Simulation summary

| compound | symmetry | theory | volume [Å^3/atom] |
|---|---|---|---|
| Hf2MnSi2 | P4/mbm | DFT-r2SCAN | 16.3 |